Calculated properties

According to HSE, interstitial oxygen in amorphous indium gallium zinc oxide (In:Ga:Zn = 2:1:1) (at a site where it rests at charge 0 as a peroxide ion, with O bonded to Ga at 2.01 Å, In at 2.18 Å, and O bonded to In at 2.20 Å, In at 2.21 Å, In at 2.60 Å) (remark: a learned potential made the glass; not checked against measurements, and a related check on crystals missed; one site in one model) has a (0/2-) thermodynamic transition level above the valence band edge of 1.84 eV.
According to PBE0-D3(BJ)//ωB97X-D3(BJ), the GeH<sub>2</sub>Cl + Cl⁺ + 2e⁻ channel in the electron ionization of gas-phase GeH<sub>2</sub>Cl<sub>2</sub> (remark: not checked against measurements) has an E<sub>th</sub> (thermochemical, 0 K) of 17.01 eV.
At the r2SCAN+rVV10 level, a Pbcn Hf<sub>0.5</sub>Zr<sub>0.5</sub>O<sub>2</sub> (100) slab in vacuum (6 cation layers) (indexed on a 4.9 × 5.7 × 5.2 Å cell, Hf and Zr in alternate planes, with 1 H2O taken up on each face per 30 Å² cell) (remark: not checked against measurements) shows an effective CN in cation plane 1, numbered from the surface inward and averaged over both faces of 5.2, an effective CN in cation plane 2, numbered from the surface inward and averaged over both faces of 5.8 and an effective CN in cation plane 3, numbered from the surface inward and averaged over both faces of 5.8.
According to optB88-vdW//rev-vdW-DF2, the reaction Ir(Cp)* → Ir* + (Cp)* on Ir(111) (remark: the same calculation in rev-vdW-DF2 missed its lab check; DFT didn't follow the whole path) has an activation energy (E<sub>a</sub>) relative to the adsorbed reactant state of 1.24 eV.
According to B3LYP-D4/C-PCM, the sixth transition state in the aqueous cleavage of the Si-N bond of Si(SiH3)(NH2)2-NHSiH3 (a cluster model of silicon-rich nitride) by HF (3 further explicit waters, etchant at 1 mol/L, associative path; at this point: Si-N breaks) has a silicon–nitrogen separation along the bond to the leaving group of 2.507 Å and an imaginary frequency magnitude of 71 1/cm.
According to HSE, interstitial Mo in anatase TiO<sub>2</sub> [I4<sub>1</sub>/amd] (remark: a lower state may be missing; less sure for a partly filled d or f shell; the host's gap is unsure; this method missed its lab check) has a (5+/4+) thermodynamic transition level above the valence band edge of 2.63 eV, a (5+/4+) thermodynamic transition level below the conduction band edge of 1.05 eV, a (4+/3+) thermodynamic transition level above the valence band edge of 3.00 eV, a (4+/3+) thermodynamic transition level below the conduction band edge of 0.69 eV, a (3+/2+) thermodynamic transition level above the valence band edge of 3.34 eV and a (3+/2+) thermodynamic transition level below the conduction band edge of 0.34 eV.
At the ωB97M-V/SMD//B3LYP-D4 with 12 explicit outer waters and a learned potential's vibrations level, the aqueous conversion of [Co(C2H6O2)(H2O)4]²⁺ (octahedral, quartet, ligand bound by 2 alcohol OH, protonated at coordinated alcohol O ×2) to [Co(C2H6O2)(H2O)5]²⁺ (octahedral, quartet, ligand bound by 1 alcohol OH, protonated at alcohol O and coordinated alcohol O) (balanced by liquid water; ligand, in any protonation state: ethylene glycol) (remark: not checked against measurements; unsure by about 10 kJ/mol; a structure keeps a stray imaginary mode) shows a standard Gibbs energy change (ΔG°, 25 °C) of 2.0 kJ mol⁻¹.
According to r²SCAN, an O atom (bonded to 4 Zn; 2.87 Å from the defect) at an O vacancy (charge +2; the missing O was bonded to 2 In and 1 Zn; nearest metals Zn at 2.4 Å, Zn at 2.8 Å, In at 2.9 Å, Ga at 3.9 Å and Zn at 4.0 Å) in low-density a-InGaZnO<sub>4</sub> model with ρ = 4.75 g·cm⁻³ (remark: not checked against measurements; a learned potential made the glass; includes a lasting rearrangement of the glass; without the cell's charged background, about 0.2 eV higher per unit of positive charge; with the core hole its sign may differ) has an initial-state O 1s core-level shift (CLS) from the mean O binding energy in the defect-free film of 0.55 eV and an O 1s binding energy shift without final-state effects, relative to the same atom in the absence of the defect of 0.65 eV.
At the detailed balance with unit sticking on r2SCAN+rVV10//rev-vdW-DF2 level, AlH<sub>2</sub>I/IrAl(110) with mixed Al/Ir termination (remark: the same calculation in rev-vdW-DF2 missed its lab check on binding energies; a bond is so stretched that an adsorbate may be little more than its pieces) shows a log10 of the thermal desorption rate constant k<sub>des</sub> in s⁻¹ at 200 °C of -27.8, a log10 of the thermal desorption rate constant k<sub>des</sub> in s⁻¹ at 300 °C of -20.0 and a log10 of the thermal desorption rate constant k<sub>des</sub> in s⁻¹ at 400 °C of -14.6.
According to r²SCAN, an O atom (bonded to 3 In and 1 Ga at 1.90 to 2.39 Å) in amorphous indium-gallium oxide (1:1 In:Ga) (defect-free, quenched sample 4) (remark: such values missed their lab check; a learned potential made the glass) has an electric quadrupole coupling constant C_Q of the O-17 nucleus of 3.66 MHz and a η<sub>Q</sub> of 0.37.
According to ωB97M-V/C-PCM//B3LYP-D4, the aqueous cleavage of the Si-O bond of Si(CH3)-O at a corner of the cage Si4O6, whose other corners bear H (a cluster model of a low-k organosilicate) by F⁻ (3 further explicit waters, etchant at 1 mol/L, associative path) (remark: this method missed its lab check) has a Gibbs energy change ΔG for forming the prereaction complex from the separated reactants at 25 °C of 43.6 kJ mol⁻¹, a Gibbs free energy of the first transition state (Si-F bond formation) relative to the separated reactants at 25 °C of 47.3 kJ mol⁻¹, a ΔG(separated reactants → intermediate adduct) at 25 °C of 24.9 kJ mol⁻¹, a Gibbs energy at 25 °C of the second transition state, where the silicon–oxygen bond breaks, referenced to infinitely separated reactants of 32.4 kJ mol⁻¹ and a free energy of the product complex with respect to the isolated reactants at 25 °C of -32.7 kJ mol⁻¹.
According to ωB97X-D3(BJ), gaseous AlCl(OMe)⁻ (singlet, anion of: chloro(methoxo)aluminium) has a charge on the Al atom from Hirshfeld population analysis (HPA) of -0.12 e, a charge on the Cl atom from Hirshfeld population analysis (HPA) of -0.44 e and a methoxy group Hirshfeld charge q(OMe) of -0.44 e.